Calculated properties

compound  symmetry  case  functional  work function φ [eV]
Pd3Ag  Pm-3m  (111) surface, 11.3 Å film  BEEF-vdW  5.27
(010) Au6Ag2Ge surface  Cmmm  thickness t = 14.1 Å  PBEsol  5.07